Q: What does HSE06 on r2SCAN geometries (VASP) give for C on Si's site at the intrinsic stacking fault on (111) in SiC (space group F-43m) (charge 0) (remark: not checked against measurements)?
A: The E_seg at the site nearest the fault plane, negative for binding is 0.015 eV and the E_seg at the most stable site near the fault, negative for binding is -0.015 eV.